First-principles data

Al$_{2}$NbC$_{3}$ in R-3m, #166; r2SCAN+rVV10; volume per atom: 12 A^3/atom
Fe$_{2}$HfMgSi$_{2}$H$_{2}$ in P4mm, #99; PBEsol (remark: the magnetic order is undecided); net magnetic moment μ: 0.3 Bohr magnetons per atom
HfC$_{2}$O$_{5}$ in P-1, #2; r2SCAN+rVV10; volume per atom: 13 A^3/atom
Nb$_{2}$AlScTe$_{6}$ in Pnma, #62; r2SCAN+rVV10; volume per atom: 28 A^3/atom
alpha-argentic fluoride; r2SCAN; E$_{form}$: -1.3 eV/atom [experiment: formation enthalpy -370 kJ/mol, or -1.28 eV/atom (298 K)]
YMgSiH in Pnma; r2SCAN+rVV10; volume per atom: 16 A^3/atom
GaMn$_{2}$ in I4/mmm, #139; PBEsol; E$_{form}$: -0.1 eV/atom
Fe$_{6}$Mn$_{2}$Zr in I4$_{1}$/amd, #141, (1 0 0) surface plane; r2SCAN; surface energy: 2.0 J/m2